Simulation summary

rev-vdW-DF2 run on splitting of Al(CH2CHCH2)Cl* into AlCl* and CH2CHCH2* on the NiAl(100) surface with aluminum as the outermost layer (remark: the saddle has no imaginary mode on a rigid slab; the barrier may be too low, as DFT didn't follow the whole path) finished: Al-C distance in the transition state (breaking bond) = 2.50 Å, net Bader charge on the adsorbate in the transition state = -2.36 e, zero-point correction to the forward barrier = -0.02 eV